First-principles data

At the DFT-r2SCAN level, F on O's site in amorphous In-Zn oxide (In:Zn = 2:1) (at an O site originally bonded to Zn at 2.07 Å, Zn at 2.10 Å, In at 2.17 Å, In at 2.32 Å, Fermi level at the conduction band minimum, against ½F2 and ½O2) (remark: a learned potential made the glass; not checked against measurements; one site in one model; in a larger cell the conduction band may take its electrons; includes a lasting rearrangement of the glass) shows an E_form, charge state -1 of 1.45 eV.
At the LAK on r2SCAN geometries level, a Zn atom (bonded to 4 O; 2.99 Å from the defect) at interstitial H (charge -1; as H on metal; nearest metals Zn at 1.7 Å, Zn at 1.8 Å, In at 2.7 Å, Zn at 2.7 Å and Zn at 2.9 Å) in amorphous In-Zn oxide (In:Zn = 1:3) (remark: such values missed their lab check; a learned potential made the glass; usually not the lowest form at this charge) shows an electric quadrupole interaction constant C_Q(⁶⁷Zn) of -18.9 MHz.
At the DFT-PBEsol level, Pca2_1 HfO2:Ta with 12.5% Ta and 3.12% charge-compensating vacancies, both on the cation sublattice (mechanically free, single SQS configuration Hf27Ta4O64, uniform polarization flip, spacer layers turn polar and polar layers turn into spacers) (remark: the same calculation in r2SCAN+rVV10 missed its lab check; real films switch at far lower fields) shows an intrinsic coercive field from max. dE/dP along the path, forward switching of 11.4 MV/cm and a homogeneous-switching coercive field from the path's steepest slope, backward of 17.1 MV/cm.
At the HSE06 ΔSCF on r2SCAN geometries level, Al on Si's site next to interstitial Li in diamond cubic Si (Fd-3m) (charge 0, atom: Li with 1 Al at 2.44 Å and 9 Si at 2.48 to 2.78 Å, part of the defect) (remark: such values missed their lab check, which had only other elements; one k-point can split like atoms by about 0.3 eV) shows a Li 1s BE shift referenced to the Li_i defect with charge +1 of -0.52 eV.